r2SCAN+rVV10 predicts that the reaction RuCpEt(CO)2 → C9H9O2Ru* + H* (by C-H scission, with the H going to the surface's N; RuCpEt(CO)2 = dicarbonyl(cyclopentadienyl)(ethyl)ruthenium) on pristine (100) surface of TiN (1.16 nm² supercell) (remark: this method missed its lab check on barriers) has an E_TS − E_IS, with the adsorbed state as initial state (IS) of 1.64 eV and an apparent barrier (transition state vs. separated reactants) of -0.11 eV.